{"formula": "α-cristobalite SiO2(101) with 4.9 single silanols per nm²", "case": "band of the twist of CH2 bonded to C and N (one mode per cell) at the reacting site before the step O-Hf(NEtMe)(OH)2* + H2O → O-Hf(OH)3* + HNEtMe (earlier: Hf(NEtMe)4 binds at O-H and loses NEtMe as HNEtMe, then H2O replaces the grafted group's NEtMe with OH, releasing HNEtMe (twice)), 1.6 nm² cell", "xc": "DFT-PBEsol", "remark": "not checked against measurements", "per-cell infrared absorption intensity for light polarized normal to the surface [km/mol]": 1.3}
{"formula": "otherwise H-terminated Si(110)", "case": "band of the Si-H stretch of SiH bonded to three Si (4 modes per cell) at the reacting site after the step SiCl4(g) → SiCl3* + Cl* (at two bonded surface atoms (bare Si and bare Si)), lateral cell size 1.3 nm²", "xc": "rev-vdW-DF2", "remark": "not checked against measurements; the product may have lower forms", "per-cell infrared absorption intensity for light polarized normal to the surface [km/mol]": 13}
{"formula": "Mo(110)-(2×1)-O with O in threefold hollows at half-monolayer coverage", "case": "band of the antisymmetric N-H stretch of weakly hydrogen-bonded NH2 bonded to two Mo (one mode per cell) at the reacting site after the step NH3 → NH2* + H* (NH3 dissociates at a bond to H), lateral cell size 1.1 nm²", "xc": "DFT-PBEsol", "remark": "not checked against measurements; the product may have lower forms", "per-cell infrared absorption intensity for light polarized normal to the surface [km/mol]": 0.8}
{"formula": "pristine Ru(0001)", "case": "band of the rock of CH3 bonded to Al (the lower in wavenumber of 2 such; one mode per cell) at the reacting site after the step AlMe2(OiPr) → AlMe(OiPr)* + Me*, lateral cell size 1.0 nm²", "xc": "r2SCAN+rVV10", "remark": "not checked against measurements; the product may have lower forms", "per-cell infrared absorption intensity for light polarized normal to the surface [km/mol]": 0.2}